Simulation summary

[r²SCAN] Mo9Ta2 in P-1: volume = 16.0 Å³ per atom
[HSE06] WTa4C5(100) in C2/m, 4.5 Å thick film (remark: doubtful): density of states within about 0.2 eV of the Fermi level = 0.333 states/eV per atom